DFT results

Compound; Symmetry; Functional; Density of states within about 0.2 eV of the Fermi level [states/eV per atom]
Zr4B2SbS; P-6m2; WC; 0.387